First-principles data

Calculations on Mn3Rh4Sb [I4/mmm] with r²SCAN yield a magnetisation of 1.40 T and a spin polarisation at Fermi level of 71 %.

Calculations on Cu₃Sn₄O₁₂ [Im3̄] with r²SCAN yield a magnetisation of 0.053 T and a spin polarisation at Fermi level of 100 %.

Calculations on K₂EuP₂S₇ [C2] with r²SCAN+rVV10 yield a magnetisation of 0.22 T and a spin polarisation at Fermi level of 72 %.

Calculations on Ni5Rh4Ir [C2/m] with r²SCAN yield a magnetisation of 0.68 T and a spin polarisation at Fermi level of -27 %.

Calculations on La₄SnSbO [Cmcm] with r²SCAN+rVV10 yield a magnetisation of 0.12 T and a spin polarisation at Fermi level of 27 %.

With r²SCAN, we obtain for Fe5Co3 [Immm] a magnetisation of 2.49 T and a spin polarisation at Fermi level of -19 %.

With r²SCAN+U, we obtain for Ba2Bi2CuMgF14 [C2/c] a magnetisation of 0.039 T.

With r²SCAN, we obtain for ZrCoNiGa [F4̄3m] a magnetisation of 0.41 T and a spin polarisation at Fermi level of 86 %.

With r²SCAN+U, we obtain for K2Cu3FeF12 [P-1] a magnetisation of 0.14 T.

Calculations on BaLaMnSe₄ [Cmcm] with r²SCAN+rVV10 yield a magnetisation of 0.25 T and a spin polarisation at Fermi level of 100 %.

With r²SCAN+rVV10, we obtain for CuC₆O₆S₂F₄·6H₂O [P1̄] a magnetisation of 0.032 T.

With r²SCAN, we obtain for MoNi4Pd [F-43m] a magnetisation of 0.18 T and a spin polarisation at Fermi level of 7 %.

Calculations on PuOCl₂ [Immm] with r²SCAN+rVV10 yield a magnetisation of 0.50 T.

Calculations on YbUSi₂O₇ [C2] with r²SCAN+U yield a magnetisation of 0.16 T and a spin polarisation at Fermi level of 100 %.

With r²SCAN, we obtain for Y2Mn3RuSi4 [P-4m2] a magnetisation of 0.22 T and a spin polarisation at Fermi level of 23 %.

With r²SCAN, we obtain for Ba₂La₃NpN₆ [C2/m] a magnetisation of 0.081 T and a spin polarisation at Fermi level of 60 %.